Computed values

Crystal, Space group, System, Theory, Remark, Result
the gas-phase protolysis PtF6 + HCOOH → Pt(HCOO)F5 + HF, -, -, ωB97X-D3(BJ), -, ΔS_rxn at 298 K and 1 bar -2.8 J/(mol K); zero-point energy difference (products minus reactants) -10.6 kJ/mol
bilayer of BiTeBr (Te-Bi-Br from the bottom) on BiTeBr (Br-Bi-Te from the bottom) in AcB AcB stacking, -, "atomic planes listed from the bottom, A/B/C for anions and a/b/c for cations", optB86b-vdW, not checked against measurements; sensitive to the choice of valence shells, ΔE relative to AcB CbA stacking -20.66 meV per unit cell; spacing of the atomic planes bounding the van der Waals gap 3.043 Å
β-Ga2O3, C2/m, "Be on Ga's site next to F on O's site, in its lowest form at each charge", DD-r2SCAN, the supercell may bias an open shell's anisotropy; not checked against measurements, "minimum eigenvalue of the elastic dipole tensor P(q = +1), electron chemical potential at the VBM (positive for a defect that expands the host) -8.0 eV; median eigenvalue of Pij for q = +1 and EF = Ev (positive = lattice expansion) -5.8 eV; largest eigenvalue of the defect force-dipole tensor at charge +1, with the Fermi level at the valence band edge (positive when the defect expands the lattice) -3.2 eV"
fluorinated anatase TiO2(101) at 10.3 F/nm², -, "reaction Ti(NMe2)2* + 2 F* → Ti vacancy + TiF2(NMe2)2(g) at a top Ti atom (originally bonded to 4 O and 2 F), 1.16 nm² surface cell", ωB97M-V//r2SCAN+rVV10, not checked against measurements; a state may be metastable, desorption energy (E_des) of the etch product 3.99 eV
reaction CoCl2 + (CH3)2NNH2 → Co(CH3N(CH3)NH)Cl + HCl in the gas phase, -, -, collision-limit rate theory on ωB97M-V//ωB97X-D3(BJ), "this method missed its lab check on rates; no saddle was found, and the real rate may be far lower; the pair may be trapped as a complex", "log10 k∞ at 100 °C (upper limit, k∞ in cm³ molecule⁻¹ s⁻¹) -18.2; log10 k∞ at 200 °C (upper limit, k∞ in cm³ molecule⁻¹ s⁻¹) -16.3; log10 k∞ at 300 °C (upper limit, k∞ in cm³ molecule⁻¹ s⁻¹) -15.0; log10 k∞ at 400 °C (upper limit, k∞ in cm³ molecule⁻¹ s⁻¹) -14.1"
nonpolar orthorhombic Pbcn polymorph of HfO2 at cation fractions of 6.25% Sc and 3.12% Mo, -, "fully relaxed, single Hf29Sc2MoO64 SQS", DFT-r2SCAN, not checked against measurements, total energy relative to the ferroelectric orthorhombic phase (Pca21) 11.0 meV per formula unit
GeO2 (amorphous), -, "one N2 molecule, at one cell's bottleneck, in a ring of 7 Ge and 7 O atoms, centred 2.2 Å from the nearest atom of the undisturbed glass, closest contact N to O 2.55 Å", r2SCAN on r2SCAN+rVV10 geometries, not checked against measurements; a learned potential made the glass, Ea for permeation (highest transition state on the easiest route through the glass vs. the free gas) 0.91 eV; migration energy Em (deepest site to the peak of the lowest-barrier path across the glass) 0.93 eV
"one Cs atom on an ideal, vacancy-free GaSe ML membrane (freestanding)", -, -, HSE06+rVV10 on r2SCAN+rVV10 geometries, the same calculation in r2SCAN+rVV10 missed its lab check, "Eb at the lowest-energy site, relative to the free atom (positive = bound) 1.26 eV"
IGZO, "P2/m, monoclinic", "hydrogen in an interstitial position complexed with an indium vacancy defect, ordered cation arrangement, at the In site with 6 O nearest neighbours, mean distance 2.19 Å, net magnetization 1 μB in charge state +1 and 0 μB in charge state 0", DFT-HSE06, "one charge is never the lowest (negative U); such barriers missed their lab check, and real ones can be far lower", "classical barrier for electron capture at charge state +1 (configuration-coordinate diagram) 0.00 eV; electron capture barrier from Marcus theory (initial charge state +1) 0.00 eV; classical hole capture barrier at charge 0 from the configuration coordinate diagram 0.00 eV; nonradiative hole capture barrier in the Marcus approximation, charge state 0 before capture 0.00 eV"
parallel bilayer of CdBr2 midway between AbC AbC and AbC BcA stacking, -, "atomic planes listed from the bottom, A/B/C for anions and a/b/c for cations", rev-vdW-DF2, not checked against measurements; sensitive to the choice of valence shells, stacking energy relative to AbC AbC 14.49 meV per unit cell; spacing of the atomic planes bounding the van der Waals gap 3.272 Å
amorphous gallium-zinc oxide (1:5 Ga:Zn), -, "Zn atom (bonded to 5 O; 3.53 Å from the defect) at an O vacancy (charge 0; the missing O was bonded to 4 Zn; nearest metals Zn at 1.5 Å, Zn at 1.8 Å, Zn at 1.9 Å, Zn at 2.5 Å and Zn at 3.3 Å)", LAK on r2SCAN geometries, "such values missed their lab check; a learned potential made the glass; the sign means little, as η is near 1", ⁶⁷Zn quadrupole coupling C_Q (eQV_zz/h) 7.9 MHz
Ru2Al3, "I4/mmm, tetragonal", "freestanding [100]-oriented nanowire, 0.63 nm in diameter,, modeled as a periodic Al4Ru3 cell of 7 atoms", PBEsol + non-self-consistent spin-orbit coupling on rescaled r2SCAN geometries, "its moments gain little, and may vanish with more k-points; run without spin, though it may be magnetic", "g(EF), electronic density of states per atom at the Fermi level 1.15 states/(eV atom)"
OH-terminated α-cristobalite SiO2(101) with 4.9 single Si-OH groups per nm², -, "band of the antisymmetric C-H stretch of CH3 bonded to Si (6 modes per cell) at the reacting site before the step O-SiMe3* + SiH(NMe2)3 → O-SiH(NMe2)2* + SiMe3(NMe2) (earlier: SiMe3(NMe2) binds at O-H and loses NMe2 as HNMe2), cell area 1.6 nm²", DFT-PBEsol, such values missed their lab check in r2SCAN+rVV10, intensity-weighted centroid of the harmonic frequencies 3036 cm⁻¹
reaction 5 Ti(C6H6)2(g) + 3 SiH4(g) → Ti5Si3(s) + 10 C6H6(g) + 6 H2(g), -, -, ωB97M-V with measured sublimation enthalpies and rev-vdW-DF2's formation energy of the solid, this method missed its lab check, ΔHr at 298 K -10.80 eV
amorphous indium gallium zinc oxide with an atomic ratio of In:Ga:Zn = 2:3:1, -, "Zn atom (bonded to 4 O; 3.66 Å from the defect) at an O vacancy (charge +2; the missing O was bonded to 2 In and 1 Ga; nearest metals In at 1.7 Å, Ga at 2.1 Å, In at 2.5 Å, Ga at 2.8 Å and Zn at 3.0 Å)", DFT-r2SCAN, such values missed their lab check; a learned potential made the glass; includes a lasting rearrangement of the glass, ⁶⁷Zn quadrupole coupling C_Q (eQV_zz/h) 7.8 MHz; EFG asymmetry parameter η 0.72
Si2Cl6* → 2 SiCl3* on Si-terminated Mo3Si(110) with 3.0 N(CH3)2/nm² preadsorbed, -, surface cell area 1.35 nm², rev-vdW-DF2, "this method missed its lab check on clean surfaces' barriers; the layer rearranges into a higher form than its reference, and a lower one may exist; no saddle was found on the path; it binds differently on the clean surface; the clean surface's value is doubtful", "change in peak energy of the proposed reaction pathway from the clean surface, both referenced to the gas phase 1.21 eV"
a bilayer of H-MoSeTe (Se-Mo-Te from the bottom) on H-MoSeTe (Te-Mo-Se from the bottom) with its upper layer shifted 5/6 of the cell's long diagonal from AbA AcA stacking, -, "sites lettered from the bottom, anions in capitals, AbA BaB is at 1/3", r2SCAN+rVV10, not checked against measurements, energy relative to AbA BaB stacking 53.16 meV per unit cell; spacing of the atomic planes bounding the van der Waals gap 3.557 Å
dissociation of adsorbed H2O into adsorbed OH and H on the Ru(0001) surface precovered with 1.9 MeCp ligands per nm², -, surface cell area 1.59 nm², harmonic transition-state theory on optB88-vdW//rev-vdW-DF2, the same calculation in rev-vdW-DF2 missed its lab check on clean surfaces' barriers, "log10 kf(200 °C) in s⁻¹ 7.2; log10 kf(300 °C) in s⁻¹ 8.1; log10 kf(400 °C) in s⁻¹ 8.8; log10(k_rev/s⁻¹) at 300 °C, per site at unit coverages 2.5"
stepped Ta(110) surface with a single In adatom at a close-packed step, -, -, DFT-PBEsol, the same calculation in r2SCAN+rVV10 missed its lab check on barriers, "energy barrier for adatom hops across the upper terrace 0.127 eV; diffusion barrier for hopping along the lower step edge 0.244 eV; Ea for step descent by hopping (initial state at the upper step edge) 0.562 eV; saddle-point energy for hopping down the step relative to the terrace-diffusion saddle point 0.394 eV; activation energy for step descent via the exchange mechanism, starting at the upper edge 0.771 eV; ES barrier for descent by exchange, E_saddle(step) − E_saddle(terrace) 0.603 eV"
wurtzite beryllium oxide, -, "hydrogen in an interstitial position complexed with lithium on the beryllium site, ground-state structure at each charge state q", HSEsol, the pair may not be bound; not checked against measurements, "relaxation volume at charge -2, Fermi level at the top of the valence band 12.2 Å³; V_rel (q = -2, EF = CBM) -3.7 Å³; linear strain dependence of the formation energy under in-plane biaxial tension on (001), defect charge -2, Fermi level pinned at the valence band edge -408 meV/%; lowest slope of formation energy vs. tensile strain among defect orientations, uniaxial stress along [100], charge -2, Fermi level at the valence band maximum -159 meV/%; maximum strain derivative of the defect formation energy over orientations, uniaxial tension along [100], charge state -2, Fermi level at the VBM -149 meV/%"
tantalum trialuminide, "I4/mmm, tetragonal", "D022 structure, shear on the (001) plane in the [010] direction, remaining stresses relaxed to zero", DFT-r2SCAN, not checked against measurements; approximate; only a few wavevectors were tested, critical true stress σc (phonon instability occurs first) 18.2 GPa; shear strain (engineering) at the first loss of stability 21.4 %
Al2SbAs, "P-4m2, tetragonal", "boron on the antimony site, chemically ordered alloy", DD-RSH-CAM, a further charge may be stable, highest stable defect charge state 0.00 e; lowest stable charge state -2 e
gaseous Sn(allyl)Me3, -, name: (allyl)trimethyltin, CCSD(T)//ωB97X-D3(BJ), not checked against measurements; the ion is at best metastable, adiabatic electron affinity (EA_a) -0.48 eV; vertical electron detachment energy of the anion 0.71 eV
Ti2AlC, "P63/mmc, hexagonal", "vacancy-assisted zirconium migration, on the Al sublattice, in a pair with one Al vacancy", DFT-r2SCAN, not checked against measurements, binding energy of the solute–vacancy pair (positive values mean binding) 0.01 eV
carbon, "Fd-3m, cubic", "substitutional tungsten, q = +2, W relaxed off-site, no electron–phonon scattering, defect density 1e20 cm⁻³", PBEsol (partly with r2SCAN force constants) + T-matrix and Boltzmann transport, "the same calculation in r2SCAN missed its lab check on dopants that give free carriers; from a small supercell, whose images affect the defect strongly", lattice thermal conductivity κL at 200 K 423 W/m·K; lattice thermal conductivity κL at 400 K 318 W/m·K; lattice thermal conductivity κL at 600 K 304 W/m·K
Mg-doped polar orthorhombic Hf0.75Zr0.25O2 (Pca2₁) with Mg on 3.12% of cation sites and charge-compensating vacancies on 1.56% of O sites, -, "fully relaxed, single Hf23Zr8MgO63 SQS", r2SCAN+rVV10, not checked against measurements, bulk modulus (Voigt–Reuss–Hill average) 218 GPa; GH 111 GPa
amorphous indium gallium zinc oxide with an atomic ratio of In:Ga:Zn = 1:1:4, -, "O atom (bonded to 1 Ga and 3 Zn at 1.86 to 2.05 Å), defect-free, melt-quenched sample 5", HSE06 on r2SCAN geometries, such values missed their lab check; a learned potential made the glass, ¹⁷O quadrupole coupling C_Q (eQV_zz/h) -2.53 MHz
amorphous indium gallium zinc oxide with an atomic ratio of In:Ga:Zn = 1:2:1, -, "O atom (bonded to 2 Ga and 1 Zn; 2.74 Å from the defect) at an O vacancy holding one H (charge -1; as H on metal; the missing O was bonded to 1 In and 2 Zn; nearest metals Zn at 1.7 Å, Zn at 1.9 Å, In at 2.3 Å, Ga at 3.3 Å and Ga at 3.7 Å)", DFT-r2SCAN, "not checked against measurements; a learned potential made the glass; metals trap two of the electrons, and in HSE06 such forms are almost never as stable as charge +1; without the cell's charged background, about 0.2 eV higher per unit of positive charge; with the core hole its sign may differ", "ΔEB(O 1s, initial state) with respect to the pristine-film O average -0.20 eV; initial-state oxygen 1s core-electron binding energy minus that of the same atom without the defect 0.19 eV"
sinoite (disilicon dinitride oxide), -, "aluminum on the silicon site complexed with aluminum on the silicon site, charge 0, spin 1, about C1 symmetry, nucleus: Al with 1 O at 1.70 Å and 3 N at 1.81 to 1.87 Å, part of the defect, 1.87 Å from the atom with the most spin", DFT-HSE06, -, ²⁷Al quadrupolar coupling constant 6.54 MHz; EFG asymmetry parameter η 0.60; net spin within the atom's Voronoi cell -0.003 electrons; spin-up minus spin-down s occupation in the atom's PAW sphere -0.003 electrons; l = 1 component of the spin population in the atom's PAW sphere -0.006 electrons; d-orbital spin population in the atom's PAW sphere 0.001 electrons
SiH2Cl2* on bixbyite In2O3(111) fluorinated to 10.1 F per nm², -, "coverage 0.56 per nm², reacted: split into SiH2FCl (with F from the surface, unbound) and Cl (on In), 1 Si-Cl bond opened", r2SCAN+rVV10, not checked against measurements; one of several forms of this termination; other products may be lower, reactive adsorption energy relative to the gas-phase molecule (negative = exothermic) -1.48 eV
SiH2CH3 adsorbed on Si-terminated IrSi(011) (b < a < c) precovered with 5.1 F nm⁻², -, surface cell area 1.57 nm², rev-vdW-DF2, -, q_ads (Bader) 0.74 e; adsorption-induced work function shift Δφ -0.41 eV; wavenumber of the stiffest harmonic adsorbate mode 3028 cm⁻¹
protolytic ligand substitution of RuF5(g) with HN(CH3)2(g) that produces Ru(N(CH3)2)F4(g) and releases HF(g), -, -, transition-state theory with Eckart tunneling on ωB97M-V//ωB97X-D3(BJ), "this method missed its lab check on rates; in ωB97M-V at 300 °C it's limited by collisions, so only an upper bound; needs a change of spin, so may be far slower; overstated, as the saddle lies below the reactants", "log10(k/k_coll) at 100 °C, quartet path, high-pressure limit 0.0; log10(k/k_coll) at 200 °C, quartet path, high-pressure limit 0.0; log10(k/k_coll) at 300 °C, quartet path, high-pressure limit 0.0; log10(k/k_coll) at 400 °C, quartet path, high-pressure limit 0.0"